Formula & Symmetry & Case & Functional & Remark & Result \\
\hline
GaN(0001), with three F for every four top Ga atoms, after adsorbing 7.6 HF per nm² & - & reaction HF(g) → HF(surface, split or whole), 1.05 nm² cell & HSE06//r²SCAN+rVV10 & not checked against measurements; a rebuilt layer, which a real surface needn't reach; the polar slab has an unscreened field & mean ΔE$_{rxn}$ from zero up to this coverage -1.16 eV; mean ΔE$_{rxn}$ from 5.7 nm⁻² up to this coverage -1.14 eV \\
clean In$_{0.5}$Ga$_{0.5}$As(110) slab & - & etch step *InCl2 + Cl2(g) → *InCl2-Cl + Cl (on 1 As and 1 In), where Cl is shared with In (Cl2 splitting its Cl-Cl bond; once the site has reacted with 2 Cl2), 1.46 nm² slab cell & transition-state theory on HSE06-D3(BJ)//r²SCAN+rVV10 & not checked against measurements; a barrierless path may exist; a lower path may exist; a surface atom is also pulled from its site; the alloy is an ordered stand-in; the saddle may be that of another motion & log10 of the reaction rate per free site (s⁻¹) from the gas at 1 Torr and 600 °C 4.1; log10 of the rate coefficient in s⁻¹ for crossing the activation barrier from an intermediate, 25 °C 4.8; log10 of the rate coefficient in s⁻¹ for crossing the activation barrier from an intermediate, 250 °C 7.9; log10 of the rate coefficient in s⁻¹ for crossing the activation barrier from an intermediate, 600 °C 9.6 \\
cubic BAs & - & antisite As on the B sublattice paired with a Si atom occupying a B lattice site, lowest-energy structure taken separately for each charge & hybrid DFT (HSE06) & the pair may not be bound; it may have changed its form; not checked against measurements & defect level (+1/0) above E$_{v}$ with -2% biaxial strain in the (001) plane, in the energetically preferred orientation 1.166 eV; defect level (+1/0) above E$_{v}$ with +2% biaxial strain in the (001) plane, in the energetically preferred orientation 1.215 eV; Fermi level above E$_{V}$ at which the stable charge state changes between +1 and 0, for the lowest-energy defect orientation at +1% strain under uniaxial stress along [110] 1.394 eV \\
SiC & F$\bar{4}$3m & struck C lattice atom, struck atom bonded to 4 Si, 184 atoms per cell, 0 K, momentum transfer along [-0.2 -1 -0.57], 29° off the direction to a bonded atom, Si lying 1.6 Å downrange at a lateral offset of 0.9 Å & r²SCAN molecular dynamics & not checked against measurements; the damage lies in a narrow window, as a stronger kick left none; from the kinematics of one head-on collision with a free atom & lowest Xe ion impact energy that can deliver the threshold recoil for any residual damage 111 eV; knock-on threshold E$_{th}$ (incident electron energy, any stable defect) 162 keV \\
clean (110) facet of GaAs & - & etch step *AsH + HCl(g) → Cl (on 1 Ga) + *AsH-H (HCl splitting its H-Cl bond; once the site has reacted with 1 HCl), A$_{cell}$ = 1.35 nm² & RPBE//r²SCAN+rVV10 & not checked against measurements; a barrierless path may exist & activation energy from the adsorbed state 0.77 eV; energy of the transition state with respect to the infinitely separated reactants 0.61 eV; reverse activation barrier 0.55 eV \\
InGaZnO4 & P2/m & N on O's site next to W on In's site, Ga and Zn ordered in rows, charge +1, spin 1/2, on the In site with 6 O at a mean 2.19 Å and the O site with 1 Ga and 3 In at a mean 2.15 Å, about Cs symmetry, nucleus: O with 1 W at 2.02 Å, 1 Zn at 2.04 Å and 2 In at 2.22 to 2.23 Å, 2.02 Å from the atom with the most spin, mean of 2 alike & DD-PBE0 on HSE06 geometries & sensitive to the k-mesh & a$_{iso}$(¹⁷O) -2.80 MHz; ¹⁷O anisotropic HFCC A$_{aniso}$ (A∥ = A$_{iso}$ + 2A_aniso) -4.24 MHz; Voronoi atomic spin population ρ 0.039 electrons \\
α-cristobalite SiO$_{2}$(101) slab bearing 4.9 single silanols (≡Si-OH) per square nanometer of surface & - & band of the Al-O stretch of OH bonded to Al (one mode per cell) at the reacting site after the step Al-O-H* + HfCl4 → Al-O-HfCl3* + HCl (earlier: AlMe3 monomer binds at O-H and loses Me as CH4, then H2O replaces the grafted group's Me with OH, releasing CH4 (twice)), 1.6 nm² per periodic cell & rev-vdW-DF2 & such values missed their lab check in r2SCAN+rVV10; the product may have lower forms; less sure, as it couples to atoms that were held & vibrational frequency in the harmonic approximation 796 1/cm \\
amorphous Ga-Zn mixed oxide with a molar Ga-to-Zn ratio of 5:1 & - & O atom (neighbours Ga at 1.86 Å (which has 4 O), Ga at 1.89 Å (4 O), Ga at 1.93 Å (5 O); 2.45 Å from the defect) at interstitial H (charge -1; as H on metal; nearest metals Ga at 1.7 Å, Ga at 1.8 Å, Ga at 2.8 Å, Ga at 3.0 Å and Ga at 3.6 Å) & LAK on r²SCAN geometries & such values missed their lab check; a learned potential made the glass; usually not the lowest form at this charge; includes a lasting rearrangement of the glass & ¹⁷O C_Q 5.65 MHz; EFG asymmetry parameter η 0.36 \\
amorphous In-Ga mixed oxide with a molar In-to-Ga ratio of 1:5 & - & Ga atom (bonded to 5 O; 3.71 Å from the defect) at an O vacancy holding one H (charge +1; as H on metal; the missing O was bonded to 3 Ga; nearest metals Ga at 2.0 Å, Ga at 2.1 Å, Ga at 2.2 Å, In at 3.5 Å and In at 3.7 Å) & DFT (r2SCAN) & such values missed their lab check; a learned potential made the glass & gallium-71 quadrupolar coupling C_Q 13.2 MHz; EFG asymmetry parameter η 0.64 \\
Ag-doped Ru(0001)/bcc Ta(110) coincidence interface & - & substitution at the most open Ru site, coverage one solute per 0.76 nm², 6:5 surface-cell coincidence, twist 19.5°, Ta strained 0.2%/-1.8% & DFT (r2SCAN) & not checked against measurements; an idealized interface, with no sites tried inside the Ta & segregation energy relative to a substitutional site in bulk Ru (negative = favorable segregation) -0.61 eV \\
MgO (magnesium oxide) & Fm$\bar{3}$m & Os atom occupying a Mg lattice site, charge -1, spin 1/2, about D4h symmetry, nucleus: Mg with 6 O at 1.90 to 2.13 Å, 4.33 Å from the atom with the most spin, mean of 2 alike & hybrid DFT (HSE06) & - & C$_{Q}$(²⁵Mg) -13.0 MHz; EFG asymmetry parameter η 0.00; Voronoi atomic spin population ρ 0.011 electrons; spin-up minus spin-down s occupation in the atom's PAW sphere 0.004 electrons; N$_{p}$↑ − N$_{p}$↓ in the atom's PAW sphere 0.003 electrons; integrated d spin density inside the atomic PAW sphere 0.001 electrons \\
Tb-doped polar orthorhombic HfO$_{2}$ (Pca2₁) with Tb on 18.8% of cation sites and charge-compensating vacancies on 4.69% of O sites & - & relaxed lattice parameters and positions (zero stress), one Hf$_{26}$Tb$_{6}$O$_{61}$ SQS, no configurational averaging & r²SCAN+rVV10 & the polar phase is strongly distorted & density (ρ) 9.978 g/cm3; effective frequency of the polar lattice vibrations 270 1/cm \\
β-Ga2O3 & C2/m & Be on Ga's site next to Mg on Ga's site, in its lowest form at each charge & hybrid DFT (HSE06) & the pair may not be bound; not checked against measurements & lowest eigenvalue of the elastic dipole tensor in charge state -2, with the Fermi level at the VBM (positive for lattice expansion) -5.1 eV; middle principal elastic dipole moment at charge -2, Fermi level at VBM (sign convention: positive expands the crystal) -4.1 eV; P$_{max}$(q = -2, E$_{F}$ = E$_{VBM}$), largest eigenvalue of the elastic dipole tensor (positive = expansion) -2.0 eV \\
reconstructed clean m-HfO$_{2}$(001) surface, subsequently with O exchanged for 2 Cl (2.8 per nm²) & - & recoil ejection of HfCl from the surface, Hf at z$_{top}$ − 3.62 Å (z$_{top}$ = highest atom), HfCl kicked as one unit along the outward normal with its shared ligands, bonded to the surface via 5 Hf-O, 1 Hf-Cl and 1 Cl-Hf, A = 1.06 nm², T = 0 K, 25.31 eV recoil, single trajectory, fragment = kicked atoms + ligands that went with them − any that came off & r²SCAN molecular dynamics & - & normal kinetic energy of the departing fragment at 10.66 fs 23.13 eV; normal kinetic energy of the departing fragment at 22.89 fs 19.37 eV; normal kinetic energy of the departing fragment at 36.2 fs 16.05 eV; normal kinetic energy of the departing fragment at 48.23 fs 13.65 eV; normal kinetic energy of the departing fragment at 63.84 fs 10.99 eV; normal kinetic energy of the departing fragment at 80.13 fs 9.26 eV \\
monoclinic (P21/c) ZrO2 with Sn on 6.25% of the cation sites & - & clamped to the polar phase's (001) plane at -2% biaxial strain, in its own lowest orientation, one quasi-random Zr30Sn2O64 cell & DFT (r2SCAN) & not checked against measurements & mean static dielectric constant at fixed strain 19.1; static relative permittivity perpendicular to the film plane, strain held fixed, long axis along the normal and twofold axis lying in the plane 16.2; mean high-frequency relative permittivity 4.85; smallest principal static relative permittivity, strain-clamped 15.8; intermediate principal static dielectric constant at constant strain 20.3; greatest principal value of the static relative permittivity tensor at zero strain change 21.3 \\
baddeleyite (ZrO$_{2}$) & - & Ga atom occupying a Zr lattice site paired with a Ga atom occupying a Zr lattice site, charge -1, spin 1/2, about C1 symmetry, nucleus: O with 1 Ga at 1.91 Å and 2 Zr at 2.17 to 2.22 Å, 2.5 Å from the atom with the most spin & DD-PBE0 on HSE06 geometries & this charge is never the stable one & a$_{iso}$(¹⁷O) -25.1 MHz; ¹⁷O anisotropic HFCC A$_{aniso}$ (A∥ = A$_{iso}$ + 2A_aniso) -21.7 MHz; ¹⁷O quadrupole coupling constant -3.93 MHz; Voronoi atomic spin population ρ 0.126 electrons \\